DFT results

We ran r²SCAN on PdAu2Sn4 (C2/m, No. 12) and found that its calculated Eg^SOC is 0.00 eV. We ran r²SCAN on Cr3FeIr12 (P4/mmm, No. 123) and found that its average QTAIM atomic volume of Cr is 8.7 Å³, its average QTAIM atomic volume of Fe is 9.1 Å³ and its average QTAIM atomic volume of Ir is 15.4 Å³. We ran r²SCAN on Ti4PdZn (P4/mmm) and found that its electron occupation of the 3d subshell per titanium atom is 3.0, its centre of gravity of the occupied Ti 3d states with respect to the Fermi energy is -1.41 eV, its electron occupation of the 4d subshell per palladium atom is 9.2, its centre of gravity of the occupied Pd 4d states with respect to the Fermi energy is -4.08 eV, its electron occupation of the 3d subshell per zinc atom is 9.9 and its centre of gravity of the occupied Zn 3d states with respect to the Fermi energy is -7.29 eV. We ran r²SCAN on orthorhombic GdScO3 and found that its electron density-of-states effective mass is 4.4 m_e, its conduction-band effective DOS at 300 K is 2.4e+20 cm^-3, its energy offset of the next same-spin conduction band is 0.08 eV, its effective mass of a hole (m*h) is 2.2 m_e, its hole DOS mass mdh is 2.9 m_e and its VB effective density of states at 300 K is 1.3e+20 cm^-3. When ZnMnScS4 (Imma, No. 74) is calculated with r²SCAN (remark: elastically unstable), the second-order elastic constant C44 is 42.0 GPa, the second-order elastic constant C55 is 40.9 GPa and the second-order elastic constant C66 is -1.5 GPa. We ran r²SCAN on Ba2CuPO (P21/m) and found that its electron effective mass m* is 0.70 m_e. When Ca2US4 (Pbam, No. 55) is calculated with r²SCAN, the volume magnetization μ0M is 0.14 T. When La4SnAs2S (P2/m, No. 10) is calculated with r2SCAN+rVV10, the ρλ along the worst axis is 105 ×10⁻¹⁶ Ω m². We ran r²SCAN on K2NaMgF6 (Fm-3m, No. 225) and found that its volume magnetization μ0M is 0.082 T and its degree of spin polarisation at the Fermi energy is -100 %. When La3Pt3Zn (Cmcm, No. 63) is calculated with r²SCAN, the average QTAIM atomic volume of La is 22.3 Å³, the average QTAIM atomic volume of Pt is 27.4 Å³ and the average QTAIM atomic volume of Zn is 17.2 Å³. We ran r²SCAN on Sc4Pt2ZnGa (R-3m, No. 166) and found that its bulk elastic modulus is 116 GPa. We ran r²SCAN on La3AlGe (Fmmm, No. 69) and found that its ratio of absorption cross-section to particle volume for a small sphere suspended in water at wavelengths of 400 to 700 nm is 15 μm²/μm³ and its ratio of absorption cross-section to particle volume for a small sphere suspended in water at wavelengths of 700 to 1350 nm is 4.6 μm²/μm³. We ran r²SCAN on Sr2Mg2P3 (C2/m) and found that its second-order elastic constant C44 is 38.7 GPa, its second-order elastic constant C55 is 39.4 GPa, its second-order elastic constant C66 is 36.6 GPa, its second-order elastic constant C15 is -5.7 GPa, its second-order elastic constant C25 is 4.0 GPa and its second-order elastic constant C35 is -6.3 GPa. When Mn3VBr8 (R-3m, No. 166) is calculated with r2SCAN+U+rVV10, the dNN(V–Br) is 2.66 Å and the dNN(Mn–Br) is 2.69 Å. When RhZn5 (Cmmm, No. 65) is calculated with r²SCAN, the unscreened free-electron (Drude) plasma energy is 6.79 eV, the smallest principal Drude plasma energy ħω_p is 5.87 eV, the lowest plasmon energy is 14.13 eV, the plasmonic FOM (−Re ε/Im ε) at 633 nm is 0.24, the solar energy absorption of an opaque layer is 33 % and the T_lum (film thickness 10 nm) is 28 %. When C13H12BrN3O4 (Cc, No. 9) is calculated with r2SCAN+rVV10, the Bader partial charge averaged over C sites is 0.36 e, the Bader partial charge averaged over H sites is 0.09 e, the Bader partial charge averaged over O sites is -0.85 e, the Bader partial charge averaged over N sites is -0.75 e and the Bader partial charge averaged over Br sites is -0.08 e.